Calculated properties

| Crystal | Symmetry | Theory | Maximum DMFT instantaneous local moment √⟨m_z²⟩ [μ_B] | Maximum persistent local moment μ_loc (one Cartesian component, paramagnetic DMFT) [μ_B] | DMFT band gap in the paramagnetic phase [eV] |
|---|---|---|---|---|---|
| K2Mn3Br8 | R-3m | PBEsol+DMFT at 600 K, paramagnetic | 4.88 | 4.9 | 4.0 |
| spinel MnRh2O4 | - | PBEsol+DMFT at 600 K, paramagnetic | 4.82 | 4.8 | 2.2 |
| Zn3MnSe4 | P-43m | PBEsol+DMFT at 600 K, paramagnetic | 4.82 | 4.8 | 1.9 |
| ZnMnFe4O8 | F-43m | PBEsol+DMFT at 600 K, paramagnetic | 4.79 | 4.8 | 4.4 |